{"formula": "reaction TiCl* → Ti* + Cl* on Si-terminated C54-TiSi2(111) precovered with 8.8 Si per nm²", "case": "lateral cell area: 1.36 nm²", "xc": "harmonic transition-state theory on rev-vdW-DF2", "remark": "this method missed its lab check on clean surfaces' barriers", "log10 of the forward rate constant in s⁻¹ (200 °C)": 0.9, "log10 of the forward rate constant in s⁻¹ (300 °C)": 2.8, "log10 of the forward rate constant in s⁻¹ (400 °C)": 4.2, "log10 of the backward rate constant in s⁻¹ (300 °C, per site at unit coverages)": 10.5}